We ran RPBE//r2SCAN+rVV10 on the etch step (*O)3Si(CH3) + HF(g) + HF(g) → (*O)2SiF(CH3) + *OH + HF(g) (HF breaking the Si-O back bond, with a second HF as the proton's relay) on amorphous SiO<sub>2</sub> functionalized with Si-CH<sub>3</sub> at 4.1 groups per nm² (at the Si atom initially coordinated to three O at 1.62, 1.64 and 1.67 Å and one C at 1.85 Å, breaking the 1.62 Å bond, 1.45 nm² supercell) (remark: r2SCAN+rVV10 missed its lab check on barriers; may include the release of crowding strain; one patch of a glass that a learned potential made; one site of one small amorphous model) and found that its intrinsic activation barrier (referenced to the adsorbed reactants) is 1.01 eV, its barrier height relative to the separated reactants is 0.60 eV and its reverse barrier from the adsorbed products is 0.79 eV. When the etch step (*Si)(*SiH)2SiH + HCl(g) → (*Si)(*SiH)SiHCl + *SiH2 (HCl breaking the Si-Si chain bond) on H/Si(110) at a coverage of one H on every top-layer Si atom (cell area 1.25 nm²) is calculated with HSE06-D3(BJ)//r2SCAN+rVV10 (remark: r2SCAN+rVV10 missed its lab check on barriers), the intrinsic activation barrier (referenced to the adsorbed reactants) is 1.91 eV, the barrier height relative to the separated reactants is 1.74 eV, the reverse barrier is 1.63 eV and the effective barrier (largest energy rise from an earlier to a later state along the pathway) is 1.91 eV.